Computed values

| crystal | system | method | remark | Arrhenius activation energy for desorption of the gaseous product at 250 °C [eV] | log10(k_des/s⁻¹) of the gaseous product at 250 °C |
|---|---|---|---|---|---|
| SiOCH, modeled as methylated amorphous SiO2 with 2.8 Si-CH3 and 1.4 OH per nm² | reaction O-H* + Hf(MeCp)2Me2 → O-Hf(MeCp)2Me* + CH4 (Hf(MeCp)2Me2 = dimethylbis(methylcyclopentadienyl)hafnium), 1.45 nm² supercell, gas pressure 10 Pa | transition-state theory on ωB97M-V//r2SCAN+rVV10 | not checked against measurements; one patch of a glass that a learned potential made; the slab may have a lower form | 0.06 | 12.3 |